Computed values

According to DFT (r2SCAN), Pd$_{4}$Ca$_{2}$Sb$_{3}$ (Cmce, No. 64) has an E$_{form}$ of -0.77 eV per atom. At the DFT (r2SCAN) level, Ga$_{4}$Pd$_{5}$Ba$_{2}$ (Fmmm, No. 69) shows an E$_{form}$ of -0.73 eV per atom. At the r2SCAN+rVV10 level, C$_{12}$H$_{12}$ClCuN$_{4}$O$_{4}$S$_{4}$ (P$\bar{1}$, No. 2) shows an E$_{form}$ of 0.05 eV per atom. At the DFT (r2SCAN) level, Al$_{3}$Ir (P4$_{2}$/mnm, No. 136) shows an E$_{form}$ of -0.61 eV per atom. At the r2SCAN+rVV10 level, Er$_{3}$DyNa$_{4}$Se$_{8}$ (R$\bar{3}$m, No. 166) shows an E$_{form}$ of -1.99 eV per atom. According to r2SCAN+rVV10, TaCoTe$_{2}$ (P3m1, No. 156) has an E$_{form}$ of -0.39 eV per atom. At the DFT (r2SCAN) level, Zn$_{4}$NaSb$_{3}$ (P6$_{3}$/mmc, No. 194) shows an E$_{form}$ of -0.19 eV per atom. At the DFT (r2SCAN) level, NiPd5Pt2 (I4/mmm) shows an E$_{form}$ of -0.02 eV per atom. According to r2SCAN+rVV10, PtBa$_{2}$Se (R$\bar{3}$m, No. 166) has an E$_{form}$ of -1.53 eV per atom. At the DFT (r2SCAN) level, Ga$_{2}$CuNi$_{3}$ (P4/mmm, No. 123) shows an E$_{form}$ of -0.26 eV per atom. At the r2SCAN+U level, Cs2PuCl4F2 (C2/m) shows an E$_{form}$ of -2.69 eV per atom. At the DFT (r2SCAN) level, Ca2Mn2Si2C (C2/m) shows an E$_{form}$ of -0.38 eV per atom. According to DFT (r2SCAN), Fe$_{12}$Nd$_{2}$P$_{7}$ (P$\bar{6}$, No. 174) has an E$_{form}$ of -0.51 eV per atom. According to r2SCAN+rVV10, C$_{12}$H$_{14}$O$_{3}$ (P$\bar{1}$, No. 2) has an E$_{form}$ of -0.13 eV per atom. At the DFT (r2SCAN) level, In$_{2}$Mg$_{5}$ (Cmcm, No. 63) shows an E$_{form}$ of -0.10 eV per atom. According to r2SCAN+U, MgMnAu2O6 (C2/c) has an E$_{form}$ of -1.15 eV per atom.